Calculated properties

t-ZrO2 (101) slab in vacuum (P42/nmc, 5 cation layers), 1 adsorbed H2O per face per 45 Å² surface unit cell, indices based on a 3.6 × 3.6 × 5.2 Å unit cell by one-shot HSE06 on r2SCAN+rVV10 orbitals and geometries (remark: not checked against measurements; sensitive to the arrangement of H; the k-mesh can miss a band edge) => mean electron affinity χ of the two faces, referenced to the bulk conduction band minimum 2.13 eV
a free-standing (011) film of 8 cation layers cut from monoclinic (P21/c) Hf0.5Zr0.5O2, Hf and Zr in alternate planes, at +3% biaxial strain, bare by one-shot HSE06 on r2SCAN+rVV10 orbitals and geometries (remark: not checked against measurements; the k-mesh can miss a band edge) => electron affinity χ referenced to the bulk CBM on the side with the higher vacuum level 1.58 eV, EA (bulk band edge, lower-vacuum-level surface) 1.51 eV
vacuum-separated HfO2 (001) slab containing 6 cation planes and constructed from the non-centrosymmetric orthorhombic structure (space group Pca2_1), c as polar axis, positive polar surface decorated with F⁻ and negative one with H⁺, areal density 1 per 26 Å² each by HSE06 on r2SCAN+rVV10 geometries (remark: not checked against measurements; sensitive to the arrangement of H; the k-mesh can miss a band edge) => electron affinity E_vac − EC (bulk EC, surface with positive bound polarization charge) 1.35 eV, χ (bulk CBM, P⁻ surface) 1.37 eV
free-standing α-PbO2-type (Pbcn) SnO2(001) slab with 5 cation layers, indices based on a 4.7 × 5.7 × 5.2 Å unit cell, bare surfaces by r2SCAN+rVV10 (remark: not checked against measurements; the k-mesh can miss a band edge) => mean electron affinity χ of the two faces, referenced to the bulk conduction band minimum 6.14 eV
a free-standing (101) film of 6 cation layers cut from rutile (P42/mnm) TiO2, at +2% biaxial strain, bare by one-shot HSE06 on r2SCAN+rVV10 orbitals and geometries (remark: not checked against measurements; one-shot gaps come out too wide in this compound; the k-mesh can miss a band edge) => χ (mean of both faces) 3.56 eV, calculated band gap (counting any surface states) 4.02 eV
free-standing (01-11) film of 3 cation layers cut from hexagonal (P-3m1) La2O3, indices based on a 3.9 × 3.9 × 6.1 Å unit cell, bare surfaces by r2SCAN+rVV10 (remark: not checked against measurements; the k-mesh can miss a band edge) => mean electron affinity χ of the two faces, referenced to the bulk conduction band minimum 0.76 eV